Calculated properties

Compound, System, Theory, Remark, Principal ¹⁷⁷Hf hyperfine value (smallest in size) [MHz], Principal ¹⁷⁷Hf hyperfine value (middle in size) [MHz], Principal ¹⁷⁷Hf hyperfine value (largest in size) [MHz]
monoclinic hafnium dioxide, "Br_O center, charge +2, spin 1/2, on the O site with 3 Hf at a mean 2.08 Å, about C1 symmetry, nucleus: Hf with 7 O at 2.04 to 2.30 Å, 2.12 Å from the atom with the most spin", HSE06 hybrid DFT, this charge is never the stable one; the isotropic part lacks core polarization, -14.4, -14.5, -16.3